Simulation summary

amorphous InGaZnO4, In atom (bonded to 6 O; 3.71 Å from the defect) at interstitial H (charge +1; as a hydroxyl; nearest metals Ga at 2.6 Å, In at 2.6 Å, Zn at 2.6 Å, Zn at 2.9 Å and Ga at 3.2 Å) by DFT-r2SCAN (remark: such values missed their lab check, which had only other elements; a learned potential made the glass; includes a lasting rearrangement of the glass) → quadrupole coupling C_Q of ¹¹⁵In 221 MHz, field-gradient asymmetry η 0.68